Computed values

compound, symmetry, system, method, remark, result
Mg2ZnCdSe4, Cm, -, SOGGA, -, volume 25.5 Å³ per atom
Ir3Cu, P4/mmm, -, DFT (PBEsol), -, elastic Debye temperature 406.5 K
CsH2I, Pmmn, -, PBEsol0, -, theoretical smallest direct gap 6.085 eV
ScSe, P63/mmc, -, DFT (r2SCAN), -, bulk modulus 87 GPa
ordered Cd0.8Mg0.2Te, R3m, -, DFT (PBEsol), without LO-TO splitting, highest zone-center phonon 261 cm⁻¹
SrPd5, P6/mmm, -, DFT (r2SCAN), -, density of states within about 0.4 eV of the Fermi level 0.809 states/eV per atom; highest zone-centre vibration of the computed cell 244.4 cm⁻¹
Pd2AuAgSn, P3m1, constrained to the Pd2AuInSn lattice, SCAN, -, theoretical band gap 0.00 eV
Sn4Si3C, P3m1, "+2.25% equibiaxial strain in (0001), other strain components zero", MACE-MPA-0 (machine-learned potential), -, lowest optical phonon at the zone centre (negative if imaginary) 43.80 cm⁻¹